First-principles data

Zn₂BeMgS₄ in R3m, no. 160; DFT-HSE06 (remark: doubtful: it includes the strain energy of another functional's geometry); formation energy: -1.11 eV per atom